Formula, Space group, Case, Method, Remark, ΔHf (EF = E_VBM + Eg/2) [eV], Thermodynamically stable charge state at EF = E_VBM + Eg/2 [e]
tetragonal MgZnSe2, P-4m2, "point defect Y_Mg, atomically ordered alloy, each species in equilibrium with its pure elemental phase", r²SCAN+rVV10 with HSE06 band edges, not checked against measurements, -0.92, 1
rock salt lead selenide, -, "point defect H_i, μi = μi(pure element) for every species", r²SCAN+rVV10 with HSE06 band edges, not checked against measurements, 1.01, 1